alpha-magnesium sulfate, at 7.5 GPa / r²SCAN50 / calculated Eg 12.13 eV
SrGe2S3 (P-3m1) / GGA-PBEsol / lowest zone-center optical phonon frequency (negative if imaginary) -51.73 cm⁻¹
MnGaSi (I4/mmm) / PBEsol+DMFT / largest persistent d-electron local moment in the paramagnet 0.294 Bohr magnetons / maximum instantaneous local moment of a d shell 1.815 Bohr magnetons / m*/m_band 1.301
Mo2Ru3Al2Rh (Amm2, #38) / r2SCAN meta-GGA / mass per unit volume 9.514 g/cm3 / mean distance to the closest neighbouring atom 2.583 angstrom / cell parameter a 4.339 angstrom / b 5.609 angstrom / cell length c 9.353 angstrom / avg. NN distance at the Al site (12 neighbors) 2.718 angstrom
SnGeO4 (Pmmm, #47), +4.5% uniaxial strain parallel to [100] / r²SCAN+rVV10 / calculated Eg (direct) 1.254 eV
Cr2Mn (Cmcm), +0.8% biaxial strain in the (010) plane / r2SCAN meta-GGA / atomic volume 11.1 Å3/atom
Al4PAs3 (P-4m2, #115) / GGA-PBEsol / lowest zone-center optical phonon frequency (negative if imaginary) 81.30 cm⁻¹ / relative permittivity εr (electronic contribution, averaged over directions) 9.225 / mean κ_lat (T = 300 K) 44.43 W m⁻¹ K⁻¹ / κph(300 K) perpendicular to the c axis 47.50 W m⁻¹ K⁻¹ / κL along the c axis at 300 K 38.27 W m⁻¹ K⁻¹ / Tr(κL)/3 at 300 K with zero isotopic mass variance 44.43 W m⁻¹ K⁻¹
NbMo2Si6 (C222, #21), -2% (001) biaxial strain / SevenNet-0 (machine-learned potential) / lowest zone-center optical phonon frequency (negative if imaginary) 93.33 cm⁻¹
WMoRu5Ag (Amm2, #38) / HISS+SOC / near-Fermi-level density of states (DOS, window half-width ≈ 0.2 eV) 0.400 states/eV per atom
V4S3O3 (C2) / DFT-LDA / near-Fermi-level density of states (DOS, window half-width ≈ 0.2 eV) 0.977 states/eV per atom / electron spin polarization in an energy window around EF 55.34 % / maximum spin magnetic moment on a single atom 1.696 Bohr magnetons
omega-zirconium (P6/mmm, #191) / GGA-PBEsol (remark: without LO-TO splitting) / ω_max(Γ) 148 cm⁻¹
SrMn2Cl6 (P-31m, #162) / r2SCAN meta-GGA / atomic volume 25.8 Å3/atom
Ta6V2CrCo3 (Immm, #71) / r2SCAN meta-GGA (remark: doubtful) / atomic volume 14.8 Å3/atom
Si4GeSn3 (R3, #146) / MACE-MPA-0 (machine-learned potential) / lowest zone-center optical phonon frequency (negative if imaginary) 59.85 cm⁻¹
HfRuAl2 (F-43m, #216) / PET-OMAD-S (machine-learned potential) / lowest zone-center optical phonon frequency (negative if imaginary) 133.9 cm⁻¹
GeSi6C (P3m1, #156), using the SnSi6C cell parameters / GGA-PBEsol / near-Fermi-level density of states (DOS, window half-width ≈ 0.2 eV) 0.108 states/eV per atom
Y2PtAg (P4/mmm, #123) / GGA-PBEsol / stiffness matrix element C13 76.35 GPa / stiffness matrix element C33 121.4 GPa / stiffness matrix element C44 36.81 GPa / isotropically averaged Drude plasma energy 5.697 eV / bare in-plane plasma frequency ωp,ab 5.760 eV / intraband plasma energy for polarisation parallel to the c axis 5.568 eV
BaSrAl4O8 (P1, #1) / rigid-ion Morse (force field) / elastic-constant Debye temperature TD 414.9 K
Tl2HfZrS4Cl2 (Pm, #6) / GGA-PBEsol / aggregate shear-wave velocity VS 1.440 km/s / elastic-constant Debye temperature TD 162.9 K
CoPt4 (I4/m, #87) / r2SCAN meta-GGA / mass per unit volume 19.00 g/cm3 / mean distance to the closest neighbouring atom 2.718 angstrom / cell parameter a 6.136 angstrom / cell length c 3.897 angstrom / avg. NN distance at the Co site (12 neighbors) 2.741 angstrom
cadmium orthosilicate (Cd2SiO4) (I-42d, #122) / MS-B86bl (remark: doubtful: it includes the strain energy of another functional's geometry) / ΔEf -1.70 eV atom⁻¹
B2NP (Pmc21, #26) / GAM (remark: doubtful) / static dielectric constant 9.7
Sc2RhZn (P4/mmm) / GGA-PBEsol (remark: without LO-TO splitting) / ω_max(Γ) 264 cm⁻¹
AgIr7 (P4/mmm, #123) / OFR2 / ΔEf 0.10 eV atom⁻¹